DFT results

| formula | symmetry | system | theory | remark | result |
|---|---|---|---|---|---|
| TiSn$_{3}$S$_{8}$ | R$\bar{3}$m | +3% uniaxial strain along [11-20] | LDA | - | energy relative to the unstrained structure 3.706 meV per atom; uniaxial tensile stress (negative in compression) 1.778 GPa |
| ordered Mg$_{0.4}$Zn$_{0.6}$O | Cm | -1.2% biaxial strain in the (001) plane | PBEsol | - | energy relative to the unstrained structure 1.643 meV per atom; half-trace of the in-plane stress tensor (compression negative) -1.722 GPa |
| CdTiN$_{2}$ | R$\bar{3}$m | +1.6% biaxial strain in the (0001) plane | PBEsol | - | energy relative to the unstrained structure 7.150 meV per atom; half-trace of the in-plane stress tensor (compression negative) 6.386 GPa |
| Hf3NbO8 | Amm2 | +2.25% biaxial strain in the (001) plane, other dimensions held | PBE | - | energy relative to the unstrained structure 19.66 meV per atom; half-trace of the in-plane stress tensor (compression negative) 11.91 GPa |
| La$_{2}$Pt$_{3}$Pd$_{3}$ | P$\bar{4}$m2 | +1% biaxial strain in the (100) plane | LDA | - | energy relative to the unstrained structure 2.075 meV per atom; half-trace of the in-plane stress tensor (compression negative) 1.803 GPa |
| Pt3SeS5 | - | sheet, +0.75% biaxial strain in its plane | PBE | - | energy relative to the unstrained structure 1.275 meV per atom; avg. in-plane σ$_{2D}$ (tension > 0) 0.787 N/m |
| willemite-II Si$_{3}$N$_{4}$ | - | -2% uniaxial strain along [111] | PET-OMAD-S (machine-learned potential) | - | energy relative to the unstrained structure 5.808 meV per atom; uniaxial tensile stress (negative in compression) -9.812 GPa |
| Na$_{2}$LiCo$_{3}$O$_{6}$ | C2/m | +3% biaxial strain in the (001) plane, other dimensions held | PBE | - | energy relative to the unstrained structure 15.55 meV per atom; half-trace of the in-plane stress tensor (compression negative) 8.746 GPa |
| cubic SrTiO$_{3}$ | - | +2.4% uniaxial strain along [111], other dimensions held | SevenNet-l3i5+D3(BJ) (machine-learned potential) | - | energy relative to the unstrained structure 6.407 meV per atom; uniaxial tensile stress (negative in compression) 6.973 GPa |
| stannite Cu2HgGeS4 | I-42m | +2.25% biaxial strain in the (001) plane, other dimensions held | r2SCAN | - | energy relative to the unstrained structure 10.03 meV per atom; half-trace of the in-plane stress tensor (compression negative) 3.407 GPa |
| Ba$_{3}$SrNb$_{2}$O$_{9}$ | P$\bar{3}$m1 | -2% uniaxial strain along [0001] | PET-MAD-S 1.6 (machine-learned potential) | - | energy relative to the unstrained structure 1.376 meV per atom; uniaxial tensile stress (negative in compression) -1.414 GPa |
| NiO2 | R-3m | +2.4% biaxial strain in the (0001) plane | LDA | - | energy relative to the unstrained structure 14.95 meV per atom; half-trace of the in-plane stress tensor (compression negative) 9.595 GPa |
| LaAgOS | P3m1 | +2.25% shear strain between [1-100] and [0001] | PBE | - | energy relative to the unstrained structure 0.323 meV per atom; σ$_{shear}$ 0.203 GPa |
| BiSb$_{3}$Te$_{6}$ | R3m | -1.2% uniaxial strain along [1-100] | PET-MAD-S 1.6+D3(BJ) (machine-learned potential) | - | energy relative to the unstrained structure 0.673 meV per atom; uniaxial tensile stress (negative in compression) -0.553 GPa |
| ordered Cd$_{0.5}$Zn$_{0.5}$Te | P3m1 | +3% biaxial strain in the (0001) plane, other dimensions held | PET-OMAD-S (machine-learned potential) | - | energy relative to the unstrained structure 15.85 meV per atom; half-trace of the in-plane stress tensor (compression negative) 2.570 GPa |
| CuGaCd | Pmmm | -2.25% biaxial strain in the (001) plane, other dimensions held | PBEsol | doubtful | energy relative to the unstrained structure 18.71 meV per atom; half-trace of the in-plane stress tensor (compression negative) -6.314 GPa |